According to r²SCAN, an In atom (bonded to 5 O; to 4 O without the defect; 2.72 Å from the defect) at interstitial H (charge -1; as a hydroxyl; nearest metals Ga at 2.6 Å, In at 2.7 Å, In at 2.9 Å, In at 2.9 Å and Ga at 2.9 Å) in amorphous In-Ga-O with In:Ga = 1:1 (remark: such values missed their lab check, which had only other elements; a learned potential made the glass; metals trap two of the electrons, and in HSE06 such forms are almost never as stable as charge +1) has a quadrupole coupling C_Q of ¹¹⁵In of 315 MHz and a field-gradient asymmetry η of 0.79.